Calculations on SnSi<sub>2</sub>O<sub>6</sub> (C222) (at 3 gigapascals) with DFT-PBEsol (remark: doubtful) yield a theoretical minimum vertical band gap of 3.363 eV.